First-principles data

At the DFT (PBEsol) level, CuCrTe2 (space group R-3m) shows an elastic stiffness c12 of 27.48 GPa, an elastic stiffness c13 of 43.39 GPa, an elastic stiffness c33 of 193.9 GPa, an elastic stiffness c44 of 3.15 GPa, a maximum spin magnetic moment on a single atom of 3.030 μ_B and a νH of 0.392.
At the rVV10 level, Te2BiAsCl2 (space group Cm) shows a B0 of 28 GPa.
At the DFT (PBEsol) level, K6GaBAs4 (space group C2) shows a theoretical Eg^dir of 1.455 eV.
At the DFT (PBEsol) level, Heusler TiFe2Ge shows a volume of 11.8 A^3/atom.